DFT results

Compound; Space group; Case; Theory; Remark; Result
a-InGaZnO (In:Ga:Zn = 5:1:3); -; "In atom (bonded to 5 O and 1 H; to 5 O without the defect; 1.90 Å from the defect) at interstitial H (charge -1; as H on metal; nearest metals In at 1.8 Å, In at 1.9 Å, Zn at 2.7 Å, Zn at 3.4 Å and In at 3.4 Å)"; LAK on r2SCAN geometries; "such values missed their lab check, which had only other elements; a learned potential made the glass; usually not the lowest form at this charge; includes a lasting rearrangement of the glass"; ¹¹⁵In quadrupolar coupling constant C_Q -194 MHz
beta-Ga2O3; -; Li–Zr complex (Li_Ga–Zr_Ga), charge 0, spin 1/2, on the Ga site with 4 O at a mean 1.84 Å and the Ga site with 6 O at a mean 2.00 Å, about C1 symmetry, nucleus: Ga with 4 O at 1.81 to 1.89 Å, 1.89 Å from the atom with the most spin; PBEsol on HSE06 geometries; the isotropic part lacks core polarization; "Fermi contact term for ⁶⁹Ga -71.4 MHz; dipolar hyperfine coupling T(⁶⁹Ga) (A∥ = A_iso + 2T) 1.50 MHz"
diamond cubic Si; Fd-3m, no. 227; Pt–Li complex (Pt_Si–Li_i), spin magnetic moments of 0 and 1 μB in charge states +1 and 0, respectively; HISS; the spin is unsure; "offset ΔQ of the potential energy curve minima for charge states +1 and 0 1.56 amu^½ Å; maximum ionic displacement between the +1 and 0 charge states 0.09 Å"
zirconium nitride (ZrN); Fm-3m, no. 225; (110)[1-10] shear at a constant hydrostatic pressure of 4 GPa, other stress components relaxed, stress and strain relative to the hydrostatic state; RPBE; -; "true (Cauchy) shear stress when sheared by 1.4% 2.85 GPa; true (Cauchy) shear stress when sheared by 3.5% 7.15 GPa; true (Cauchy) shear stress when sheared by 7% 14.1 GPa; true (Cauchy) shear stress when sheared by 10.5% 20.0 GPa"
an O vacancy near the interface of HfO2 on Ge(001); -; 1.2 Å into the amorphous HfO2 from interface 1, the upper (001) face of Ge against HfO2, total charge +1, reaction: H in the O vacancy → the vacancy + H on a nearby anion; HISS; "one path at one site in one model; the products have a lower arrangement; not checked against measurements"; "reverse activation energy 0.58 eV; ΔE_rxn -0.15 eV"
indium phosphide (InP); F-43m, no. 216; As_P at the P core of the 30° Shockley partial dislocation, Burgers vector 1/6⟨112⟩, line along ⟨110⟩, glide plane (111), core structure: glide set, with its core atoms paired along the line, one defect per 16.7 Å of line; HSE06 on r2SCAN geometries; the same calculation in r2SCAN missed its lab check in Si; defect–dislocation binding energy for q = 0, positive for attraction 0.09 eV
titanium boride (TiB2); P6/mmm, no. 191; vacancy-assisted K migration, replacing titanium, with a titanium-site vacancy as its partner; r²SCAN; "not checked against measurements; activation energies built on it missed their lab check"; "migration barrier within the (001) plane 5.17 eV; upper-bound activation energy for migration in three dimensions 8.67 eV; energy of the highest solute–vacancy exchange transition state above the lowest-energy solute–vacancy pair 1.43 eV"
tantalum aluminum carbide (Ta2AlC); P63/mmc, no. 194; vacancy-assisted Na migration, replacing aluminum, with an aluminum-site vacancy as its partner; r²SCAN; -; "m_Na at the TS 0 μB; defect relaxation volume in the saddle-point configuration 8.0 Å³; minimum Na-Ta distance at the transition state 2.87 Å; minimum Na-Al distance at the transition state 2.99 Å"
a-InGaZnO (In:Ga:Zn = 2:3:1); -; "O atom (of a hydroxyl; neighbours Zn at 1.88 Å (which has 4 O), In at 2.11 Å (6 O); H at 0.980 Å; 0.98 Å from the defect) at interstitial H (charge -1; as a hydroxyl; nearest metals Zn at 2.3 Å, Ga at 2.5 Å, In at 2.7 Å, In at 3.0 Å and Ga at 3.1 Å)"; r²SCAN; "such values missed their lab check; a learned potential made the glass; it may ionize in a larger cell; metals trap two of the electrons, and in HSE06 such forms are almost never as stable as charge +1; includes a lasting rearrangement of the glass; the sign means little, as η is near 1"; "¹⁷O quadrupolar coupling constant C_Q 5.49 MHz; η (EFG) 0.93"
pristine W(110) slab; -; band of the symmetric C-H stretch of CH2 bonded to C and S (one mode per cell) at the reacting site after the step EtSH → SEt* + H* (EtSH dissociates at a bond to H), 1.1 nm² per periodic cell; rev-vdW-DF2; "not checked against measurements; the product may have lower forms"; integrated IR absorption intensity per cell, polarised along the surface normal 1.2 km/mol
interstitial H near the interface of amorphous Al2O3 on SnO(001); -; 0.0 Å from interface 1 on the SnO side, binds 1 O when charged +1 and 1 Sn when charged -1; HSE06+D3(BJ); "one site in one model; includes a wider rearrangement of the stack; the H stays a proton, with its electrons on the stack's own atoms; this method missed its lab check"; spacing of the (q/q−1) and (q+1/q) charge transition levels, U_eff = ε(q/q−1) − ε(q+1/q), at q = 0 -0.50 eV
alpha-quartz SiO2; P3221; Al on Si's site next to interstitial F, net spin 1 μB at charge +1 and 0 μB at charge 0; r²SCAN; "the same atoms are lower as another defect; one charge would lose its carrier to a band; depends on the cell's size; from an extrapolated curve; such barriers missed their lab check, and real ones can be far lower"; Marcus-theory energy barrier to hole capture, initial charge 0 0.22 eV
SiClN(C(CH3)(NCH3))(CH3)* on CoSi2(110) (Co/Si termination); -; -; optB88-vdW//rev-vdW-DF2; the same calculation in rev-vdW-DF2 missed its lab check; formation energy relative to CH4(g), NH3(g), SiH4(g), HCl(g) and H2(g) 1.31 eV
hydroxylated monoclinic HfO2(-111) with terminal and bridging OH densities of 2.3 and 2.3 nm⁻² respectively; -; "band of the skeletal bend at S bonded to C and three O (the lower in wavenumber of 2 such; 2 modes per cell) at the reacting site after the step OH* + MeSO3H → O3SMe* + H2O, 1.3 nm² per periodic cell"; rev-vdW-DF2; "not checked against measurements; the product may have lower forms"; integrated IR absorption intensity per cell, polarised along the surface normal 2.0 km/mol
GaN(0001), with three F for every four top Ga atoms; -; recoil ejection of F from the surface, kick along the outward normal to the F atom, which has 2 F-Ga bonds to the surface and lies 0.50 Å below the highest atom, 1.05 nm² cell at 0 K; r²SCAN; not checked against measurements; rigid dissociation energy for loss of neutral F (no atoms relaxed) 5.91 eV
a-InGaZnO (In:Ga:Zn = 1:3:2); -; "Zn atom (neighbours O at 1.91, 2.01 and 2.05 Å; H at 1.64 Å; nearest metal Ga at 3.00 Å; 1.64 Å from the defect) at an O vacancy with one H 2.1 Å away (charge -1; as H on metal; the missing O was bonded to 1 In, 1 Ga and 1 Zn; the metals nearest to the vacant site are Zn at 1.5 Å, Ga at 1.6 Å, In at 2.4 Å, Ga at 3.1 Å and Zn at 3.3 Å)"; r²SCAN; "such values missed their lab check; a learned potential made the glass; the structure isn't a minimum in HSE06; metals trap two of the electrons, and in HSE06 such forms are almost never as stable as charge +1"; "QCC C_Q for Zn-67 -23.2 MHz; η (EFG) 0.69"
H-covered In0.5Ga0.5P(001) (2×2); -; "band of the Zn-C stretch of CH3 bonded to Zn (one mode per cell) at the reacting site after the step Zn(CH3)2(g) + H* → ZnCH3* + CH4(g) (at a surface P atom; with one H on each dimer), 1.3 nm² per periodic cell"; r2SCAN+rVV10; "not checked against measurements; the product may have lower forms"; integrated IR absorption intensity per cell, polarised along the surface normal 15 km/mol
O4SiZr; I41/amd, no. 141; Al–Y complex (Al_Si–Y_Zr), charge -1, spin 1/2, about Cs symmetry, nucleus: Al with 4 O at 1.70 to 1.80 Å, part of the defect, 1.8 Å from the atom with the most spin; r2SCAN on HSE06 geometries; -; atomic spin population (Voronoi partitioning) -0.008 electrons
SiH(NMe2)3 adsorbed on Si0.5Ge0.5(100)-(2×1), with one Cl on each dimer atom; -; molecular adsorption, coverage 0.82 nm⁻²; r2SCAN+rVV10; "the gap nearly closes, so it's sensitive to the cell and method; one random arrangement of the alloy"; "net Bader charge of the adsorbate 0.03 e; shift in the local vacuum level above the surface upon adsorption 0.06 eV"
amorphous In-Ga-Zn oxide (In:Ga:Zn = 1:3:6); -; "O atom (bonded to 1 In and 3 Zn; 2.98 Å from the defect) at two interstitial H from a split H2 (charge 0; as one H on metal and a hydroxyl; the metals nearest to either H are Zn at 1.7 Å, Zn at 1.8 Å, Ga at 2.3 Å, Zn at 2.5 Å and In at 2.7 Å)"; r²SCAN; "not checked against measurements; a learned potential made the glass; with the core hole its sign may differ"; "initial-state O 1s binding energy relative to the average for oxygen in the defect-free film -0.06 eV; initial-state ΔBE(O 1s) vs. the same atom without the defect 0.53 eV"
MgZnO2:Ta (space group Pmc2₁) with Ta substituting 6.25% of Mg, [Ta_Mg] = 1.3×10²¹ cm⁻³; -; ordered alloy, periodic array of neutral dopants, at the undoped r2SCAN lattice, site symmetry 1, no spin-orbit coupling; r²SCAN; "not checked against measurements; another form is close in energy, and other methods may prefer it"; "shift caused by doping in the lowest of the levels split from the top of the valence band -0.210 eV; weight of the lowest split VBM level in the spectral function 16 %; doping-induced shift of the second-lowest sublevel of the split valence band edge 0.010 eV; share of the valence-band-edge spectral weight in the second-lowest split level 58 %"
amorphous In-Zn oxide (In:Zn = 5:1); -; O atom (neighbours In at 2.07 Å (which has 5 O), In at 2.10 Å (6 O), In at 2.17 Å (6 O), In at 2.38 Å (6 O)), defect-free, quenched sample 4, 1 eV broadening, energy scale calibrated to ZnO's measured peak; r2SCAN with a full core hole; "not checked against measurements; a learned potential made the glass"; "O K-edge σ_abs at peak 1 of 3 0.99 Mb; absolute height of the 2nd of 3 peaks in the oxygen K-edge absorption spectrum 0.74 Mb; photoabsorption cross-section σ at the 3rd of 3 O K-edge peaks 0.77 Mb"
a free-standing (-111) film of 5 cation layers cut from monoclinic (P21/c) Hf0.5Zr0.5O2; -; Hf and Zr in alternate planes, with 4 HF taken up on each face per 44 Å² cell; r2SCAN+rVV10; "not checked against measurements; sensitive to the arrangement of H"; magnitude of the vacuum-level offset between the two faces 0.03 eV
amorphous oxide of Ga and Zn in the atomic ratio 2:1; -; "O atom (neighbours Ga at 1.83 Å (which has 4 O), Ga at 1.94 Å (5 O), Ga at 1.95 Å (4 O); 2.88 Å from the defect) at interstitial H (charge -1; as H on metal; nearest metals Ga at 1.6 Å, Zn at 2.5 Å, Zn at 3.0 Å, Zn at 3.1 Å and Zn at 3.2 Å)"; r²SCAN; "not checked against measurements; a learned potential made the glass; usually not the lowest form at this charge; without the cell's charged background, about 0.2 eV higher per unit of positive charge; with the core hole its sign may differ"; "initial-state O 1s binding energy relative to the average for oxygen in the defect-free film -0.41 eV; initial-state ΔBE(O 1s) vs. the same atom without the defect -0.77 eV"
amorphous oxide of In and Ga in the atomic ratio 1:5; -; Ga atom (bonded to 4 O at 1.79 to 1.91 Å) (the lower in coupling of 2 such), melt-quench model no. 4, without defects; HSE06 on r2SCAN geometries; "such values missed their lab check; a learned potential made the glass"; ⁷¹Ga NMR quadrupolar coupling parameter C_Q 20.8 MHz
W at the fcc Cu Σ19(331)[1-10] symmetric tilt grain boundary; -; replacing Cu at the most compressed boundary site, coverage of one solute atom per 1.11 nm²; r²SCAN; this method missed its lab check; segregation energy from substitutional solution in bulk copper (negative when the solute is bound) 0.07 eV
substitutional hydrogen on an oxygen site, H_O, in amorphous indium aluminum zinc oxide (In:Al:Zn = 3:1:2); -; 12 electron-trapping sites sampled, Fermi level at the CBM; r²SCAN; "a learned potential made the glass; not checked against measurements"; fraction of sites with stable charge state +1 100 %
zincblende ZnS(110) surface with one H2S adsorbed per surface Zn atom and 1/3 of the molecules dissociated to SH + H; -; "band of the wag of SH2 bonded to Zn (mixed with the rock of SH2 bonded to Zn; the 2nd highest in wavenumber of 3 such; one mode per cell) at the reacting site after the step S-H* + MoO2Cl2 → S-MoO2Cl* + HCl, 1.2 nm² per periodic cell"; PBEsol; the product may have lower forms; harmonic vibrational frequency 620 1/cm
the aqueous cleavage of the Si-O bond of SiH(GeH3)2-OH (a cluster model of SiGe) by H3PO4; -; 3 further explicit waters, etchant at 1 mol/L, direct path with no adduct; r2SCAN-D4/SMD//B3LYP-D4; this method missed its lab check; "activation free energy at 25 °C (largest rise from the reactants or any earlier minimum) 56.3 kJ mol⁻¹; base-10 logarithm of the per-bond Eyring rate in s⁻¹ at 25 °C and an etchant concentration of 1 mol L⁻¹ 2.9"
diffusion of the pair of substitutional Mg and a vacancy on Al sites along the (211) twin boundary in θ-CuAl2; -; -; PBEsol; "not checked against measurements; a lower path may exist"; "barrier height for diffusive migration along [01-1] 1.08 eV; migration energy barrier for the in-plane direction perpendicular to [01-1] 1.08 eV; lowest activation energy for migration along the boundary minus that in the bulk 0.10 eV; migration barrier in the easiest direction minus the bulk's, plus the segregation energy -0.37 eV"
amorphous oxide of In and Ga in the atomic ratio 1:2; -; "O atom (bonded to 2 In and 2 Ga; 2.80 Å from the defect) at an O vacancy holding one H (charge +1; as H on metal; the missing O was bonded to 2 Ga; nearest metals Ga at 1.8 Å, Ga at 2.0 Å, Ga at 2.7 Å, In at 3.3 Å and In at 3.6 Å)"; LAK on r2SCAN geometries; "such values missed their lab check; a learned potential made the glass"; ¹⁷O quadrupolar coupling constant C_Q -3.16 MHz
2nd intermediate of H3O⁺-mediated acid hydrolysis of the Si–N bond of Si(NH2)3–NH2 (cluster model, silicon nitride) in aqueous solution; -; "6 further explicit waters, etchant at 1 mol/L, associative path; at this point: adduct"; B3LYP-D4/C-PCM; -; "d(Si–N) for the bond to the leaving group 2.072 Å; new Si–O bond length 1.777 Å; entering group–reaction centre–leaving group bond angle 178 degrees"